Simulation summary

| Crystal | Space group | System | Functional | Remark | Integrated spin density summed over all C sites [electrons] | Integrated spin density summed over all Si sites [electrons] | Integrated spin density summed over all Ti sites [electrons] |
|---|---|---|---|---|---|---|---|
| 4H-SiC | P63mc | Ti on Si's site, 4H polytype, charge -1, spin 1/2, on the quasi-cubic site of Si, about C1 symmetry | r2SCAN on HSE06 geometries | not fully relaxed; sensitive to the k-mesh | 0.11 | 0.18 | 0.72 |